Computed values

Q: What does HSE06 give for a single silicon vacancy near the boundary between SiO₂ and (110) Si₀.₇₅Ge₀.₂₅ epitaxially strained to Si (in the Si₀.₇₅Ge₀.₂₅, 6.5 Å away from interface 2, site bonded to 2 germanium and 2 silicon atoms) (remark: one site in one model; one charge is only metastable; this method missed its lab check)?
A: The vertical CTL from q = +2 to q = +1 with respect to the Si₀.₇₅Ge₀.₂₅ VBM is -0.14 eV, the E(q = +1, geometry of q = +2) − E(q = +1, relaxed geometry) is 0.23 eV, the vertical CTL from q = +1 to q = +2 with respect to the Si₀.₇₅Ge₀.₂₅ VBM is -0.54 eV, the E(q = +2, geometry of q = +1) − E(q = +2, relaxed geometry) is 0.17 eV and the 1D configuration coordinate offset ΔQ, charge states +2/+1 is 6.0 amu^½ Å.